Calculations on GaIn₃P₂Sb₂ (space group C2) with HSE06 yield an average distance from In to its 4 nearest neighbors of 2.691 Å and an average distance from Ga to its 4 nearest neighbors of 2.531 Å.
With r2SCAN, we obtain for Ga₃InS₄Te₂ (space group P1) an average distance from In to its 4 nearest neighbors of 2.576 Å.